Simulation summary

According to r²SCAN on HSE06 geometries, Nb on Hf's site next to a vacancy of O in monoclinic HfO2 in P21/c (charge -3, spin 1, on the O site with 3 Hf at a mean 2.08 Å, about C1 symmetry, nucleus: Nb with 4 O at 2.10 to 2.24 Å and 1 Hf at 2.78 Å, part of the defect and with the most spin) (remark: not checked against measurements; the ground state is unsure) has a ⁹³Nb quadrupolar coupling constant (CQ) of -77.6 MHz.